DFT results

According to r²SCAN, Be2Mg4TeSe2S3 in Cm has a m<sub>h</sub>* (harmonic average over directions) of 0.545 m0 and a mixing enthalpy with respect to Cm BeMg<sub>2</sub>Te<sub>2</sub>Se and Cm BeMg<sub>2</sub>SeS<sub>2</sub> of 58.37 meV/atom. At the HSE level, SnCd<sub>2</sub>SeS<sub>3</sub> in P1 shows a m<sub>h</sub>* (harmonic average over directions) of 0.467 m0 and a mixing enthalpy with respect to I-4 Cd<sub>2</sub>SnSe<sub>4</sub> and I-4 Cd<sub>2</sub>SnS<sub>4</sub> of 1.622 meV/atom. At the DFT-LDA level, Na<sub>2</sub>HfI<sub>6</sub> (sodium hafnium iodide) in R-3 shows a m<sub>h</sub>* (harmonic average over directions) of 0.699 m0. At the SCAN+rVV10 level, InK<sub>4</sub>Br<sub>4</sub>Cl in I4/m shows a m<sub>h</sub>* (harmonic average over directions) of 1.251 m0. At the r2SCAN+D3(BJ)-ATM level, RhAl3S6 in R-3 shows a m<sub>h</sub>* (harmonic average over directions) of 2.328 m0. According to r2SCAN+D3(BJ), a freestanding sheet of PH<sub>4</sub>Br in P4/nmm (3-layer slab) (remark: doubtful) has a m<sub>h</sub>* (harmonic average over directions) of 3.029 m0. According to GGA-PBEsol, Mg4VO5 in I4/m (remark: not the ground state; doubtful) has a m<sub>h</sub>* (harmonic average over directions) of 2.513 m0. At the r2SCAN+D3(BJ) level, Ca<sub>2</sub>CdI<sub>6</sub> (calcium cadmium iodide) in C2/m shows a m<sub>h</sub>* (harmonic average over directions) of 0.745 m0. According to GFN1-xTB (tight binding), MgCuAgI<sub>4</sub> (magnesium copper silver iodide) in I-4 has a m<sub>h</sub>* (harmonic average over directions) of 0.941 m0, a shear modulus (VRH average) of 8.15 GPa, a VRH Young's modulus of 20.68 GPa, a maximum zone-centre vibrational frequency of the computational cell of 253.7 1/cm, a mixing enthalpy with respect to I-42m MgCu<sub>2</sub>I<sub>4</sub> and I-42m MgAg<sub>2</sub>I<sub>4</sub> of -8.860 meV/atom and a VRH Poisson's ratio of 0.268. According to HSE, ZrGeO<sub>4</sub> in P4/nbm (remark: doubtful) has a m<sub>h</sub>* (harmonic average over directions) of 2.069 m0. According to rSCAN, Cs<sub>2</sub>NaScH<sub>6</sub> (cesium sodium scandium hydride) in Fm-3m has a m<sub>h</sub>* (harmonic average over directions) of 1.698 m0. At the MS1 level, Na<sub>2</sub>MgSnSe<sub>4</sub> (sodium magnesium tin selenide) in I-4 shows a m<sub>h</sub>* (harmonic average over directions) of 0.677 m0. At the r2SCAN+D4 level, a sheet of LaH2Cl in R-3m (1 layer) shows a m<sub>h</sub>* (harmonic average over directions) of 0.345 m0. According to r²SCAN, CsK<sub>2</sub>Cr<sub>3</sub>Te<sub>6</sub> (cesium potassium chromium telluride) in C2/m has a m<sub>h</sub>* (harmonic average over directions) of 0.402 m0, a shear modulus (VRH average) of 21.39 GPa, a VRH Young's modulus of 53.28 GPa, a highest spin moment of any atom of 3.395 Bohr magnetons, a mixing enthalpy with respect to R-3m CsCrTe<sub>2</sub> and R-3m KCrTe<sub>2</sub> of 11.71 meV/atom and a VRH Poisson's ratio of 0.246. At the r²SCAN level, AgAuLiPO4 in I-4 shows a m<sub>h</sub>* (harmonic average over directions) of 3.273 m0. At the MS-PBEl level, InKSbH in R3m (remark: doubtful) shows a m<sub>h</sub>* (harmonic average over directions) of 0.183 m0.